Computed values

Formula	Symmetry	Method	Remark	ΔE_f [eV atom⁻¹]	observed
NaLi2As	R3m, rhombohedral	r2SCAN	-	-0.7	-
CsLi2N	P1, triclinic	PBEsol+SOC	-	-0.1	-
ordered Ba2Se0.5S2.5	Cm, monoclinic	r2SCAN	-	-1.9	-
ordered In0.5Al0.5S	I4/mcm, tetragonal	SG4	-	-0.8	-
CaZn2Al2Se6	P1, triclinic	r2SCAN+D3(BJ)	doubtful: it includes the strain energy of another functional's geometry	-1.1	-
V4CrMn	P4/mmm, tetragonal	r2SCAN	-	-0.1	-
WIr2Si2	P-3m1, trigonal	LDA	-	-0.2	-
Ca2PtO4	Cmmm, orthorhombic	r2SCAN	-	-2.2	-
ordered WSi0.75Ge1.25	Imm2, orthorhombic	HSE06	-	-0.1	-
Y4AgZn	P4/mmm	rSCAN	doubtful: it includes the strain energy of another functional's geometry	-0.2	-
SnO2	C2/m, monoclinic	HSE06	doubtful: it includes the strain energy of another functional's geometry	-1.6	SnO2 (P42/mnm): formation enthalpy = -577.6 kJ/mol (298 K)
KCaI2Br	Cmcm, orthorhombic	HSE06	-	-1.9	-